Crystal	System	Theory	Remark	Infrared intensity (per cell, field normal to the surface) [km/mol]
OH-terminated α-cristobalite SiO2(101) with 4.9 single Si-OH groups per nm²	band of the O-H stretch of OH bonded to Hf (the highest in wavenumber of 3 such; one mode per cell) at the reacting site before the step Hf-O-H* + ZrCl4 → Hf-O-ZrCl3* + HCl (earlier: HfCl4 binds at O-H and loses Cl as HCl, then H2O replaces the grafted group's Cl with OH, releasing HCl (three times)), computational cell 1.6 nm² in area	r2SCAN+rVV10	not checked against measurements	100